Simulation summary

- Ta₅N₆ (space group P6₃/mcm), H diffusing interstitially, highest-lying saddle-point configuration for hydrogen migration in the [001] direction, 1-fold coordinated by nitrogen: DFT-r2SCAN (remark: the real crystal is probably full of vacancies, unlike this ideal one) lower local-mode energy ħω_⊥ of hydrogen transverse to the path (frozen host) 142 meV, higher vibrational energy ħω of H perpendicular to the migration path (host atoms fixed) 186 meV